Simulation summary

SrAl2C2 in P-3m1 by PBEsol on HSE06 bands with spin–orbit coupling -> hole mobility at 300 K (in the basal plane) 70.34 cm²/(V s), hole mobility at 300 K (along c) 34.48 cm²/(V s), hole mobility at 300 K (in the strained plane, on average) 70.34 cm²/(V s), hole mobility at 300 K (normal to the strained plane) 34.48 cm²/(V s)
tetragonal NaBa$_{4}$CuC$_{2}$O$_{10}$ in No. 121, at a pressure of 12 GPa by r²SCAN -> volume 12.9 Å³/atom